Computed values

Within BEEF-vdW, CdAuSb (P2$_{1}$3) is found to have a density of states within about 0.4 eV of the Fermi energy of 0.442 states/eV per atom.

Within DFT-PBEsol, Sn$_{2}$Cd$_{2}$Sr$_{3}$ (Immm) is found to have a formation energy per atom of -0.5 eV atom⁻¹.